First-principles data

Calculations on interstitial H near the interface of Al2O3 on In-terminated InAs(001) (2.0 Å into the InAs from interface 2, the lower cation-terminated (001) face of InAs against Al2O3, bonded to 1 As at charge +1, bonded to 1 In at charge -1) with r²SCAN (remark: one site in one model; one charge is only metastable; includes a wider rearrangement of the stack; not converged with the cell's size; the same calculation in HSE06 missed its lab check) yield a transition level above valence band of InAs (+1/0) of 1.40 eV and a transition level above valence band of InAs (+1/-1) of 0.93 eV. Calculations on an As vacancy near the interface of HfO2 on In-terminated InAs(001) (5.0 Å into the InAs from interface 1, the upper cation-terminated (001) face of InAs against HfO2, at a site bonded to 4 In) with TASK (remark: one site in one model; the same calculation in HSE06 missed its lab check) yield a transition level above valence band of InAs (+1/-1) of 0.47 eV.